Simulation summary

Within DFT-r2SCAN, LiTi4CrBi2 (space group I4/mcm) is found to have a calculated density of 7.34 g/cc, an E_compound − E_competing phases of 9 meV per atom, a cohesive energy of 3.81 eV/atom and an electronic density of states at the Fermi level N(EF) of 0.29 per eV per atom.
Within DFT-r2SCAN, Cs2AgLaCl6 (space group Fm-3m) is found to have a V/N of 33 A^3/atom.
Mg3TeSeS (space group Cc) was studied in DFT-r2SCAN, where its electronic contribution to the dielectric constant from r2SCAN equals 4.43.
caesium tetrachlorogallate (space group Ccce) was studied in DFT-PBE, where its calculated density equals 2.45 g/cc and its cohesive energy equals 3.09 eV/atom.
RbK2AlP2 (space group Ibam) was studied in HSEsol, where its computed band gap Eg equals 1.3 eV.
Within DFT-r2SCAN, AlBeRh (space group P-62m) is found to have a magnetic moment of 0.0 Bohr magnetons per atom.
Ag2Ba2Se3 (space group R-3m) was studied in DFT-PBE, where its V/N equals 30 A^3/atom.
KNaNi2F6 (space group Pmn21) was studied in DFT-r2SCAN, where its maximum atomic magnetic moment μ_max equals 1.68 μ_B, its magnetization equals 0.00 T and its energy by which FM order is favored over the best competing order equals -88 meV per magnetic atom.
magnesium tetrahydroaluminate (space group P2) was studied in DFT-HSE06, where its computed band gap Eg equals 4.3 eV.
Na2Cs2TeSe (space group P4mm) was studied in DFT-r2SCAN, where its magnetic moment equals 0.0 Bohr magnetons per atom.
MgNiPt2O6 (space group Cmmm) was studied in r²SCAN+U, where its compression modulus equals 218 GPa.
Within r²SCAN+U, FeK2IO6 (space group Fm-3m) is found to have a calculated density of 4.91 g/cc and an E_compound − E_competing phases of 48 meV per atom.
PdICl (space group Pc) was studied in r²SCAN+rVV10, where its E_f equals -0.5 eV/atom.
Within DFT-HSE06, Ba4Cu2InVO10 (space group Fmm2) is found to have a computed band gap Eg of 2.3 eV.
Within DFT-r2SCAN, PbInTi6 (space group Fm-3m) is found to have a magnetic moment of 1.2 Bohr magnetons per atom.
HgAuCs (space group Cmcm) was studied in r²SCAN+rVV10, where its calculated density equals 8.31 g/cc, its E_compound − E_competing phases equals 109 meV per atom and its cohesive energy equals 1.97 eV/atom.
Within DFT-r2SCAN, orthorhombic calcium titanium trioxide (space group Pnma) is found to have a negative of the energy of reaction with solid silicon of 0.40 eV per Si atom and a relative mass increase Δm/m0 for the first Si uptake step of 23.6 %.
Within DFT-HSE06, Ca4P2Te (space group R-3m) is found to have an E_f of -1.4 eV/atom.
Within r²SCAN+rVV10, FeCuRb2Cl6 (space group R-3m) is found to have a magnetic moment of 0.0 Bohr magnetons per atom.
AgK3Cs2As2 (space group R3m) was studied in r²SCAN+rVV10, where its E_f equals -0.5 eV/atom.
ordered Zr0.5Ti0.5Se2 (space group P2/m) was studied in HSE06+D3, where its computed minimum direct band gap equals 0.37 eV, its calculated density equals 5.71 g/cc and its E_compound − E_competing phases equals 20 meV per atom.
elpasolite K2NaScF6 (space group Fm-3m) was studied in DFT-r2SCAN, where its magnetic moment equals 0.0 Bohr magnetons per atom.
Cs2LiMnO4 (space group Pmn21) was studied in r²SCAN+U (remark: the magnetic order is undecided), where its maximum atomic magnetic moment μ_max equals 1.54 μ_B, its magnetization equals 0.16 T and its energy by which FM order is favored over the best competing order equals 0.0 meV per magnetic atom.
cubic perovskite NiTlF3 was studied in DFT-r2SCAN, where its E_f equals -2.1 eV/atom.
Within DD-RSH-CAM with spin-orbit coupling, CsLiZn2Br6 (space group I4/mcm) is found to have a computed band gap Eg of 7.3 eV.
Within DFT-r2SCAN, BaAl2O4 (space group P212121) is found to have a calculated density of 4.07 g/cc, an E_compound − E_competing phases of -22 meV per atom and a cohesive energy of 6.27 eV/atom. As measured, BaAl2O4 (P63) has a density of 3.99 g/cm³.
Within DFT-r2SCAN, lithium borofluoride (space group Cc) is found to have a magnetic moment of 0.0 Bohr magnetons per atom.
Within r²SCAN+rVV10, rubidium lead trichloride (space group Pnma) is found to have a V/N of 30 A^3/atom.
NaLi2AlF6 (space group Iba2) was studied in PBE0, where its computed minimum direct band gap equals 10.36 eV, its calculated density equals 2.65 g/cc and its E_compound − E_competing phases equals 14 meV per atom.
Within DFT-r2SCAN, CdNa2Cl4 (space group Pbam) is found to have a shear modulus of 12.3 GPa and a modulus of elasticity in tension of 32 GPa.
Na3LaBr6 (space group R3) was studied in DFT-r2SCAN, where its E_f equals -2.0 eV/atom.
Within DFT-PBE, GaScF6 (space group R-3) is found to have a V/N of 15 A^3/atom.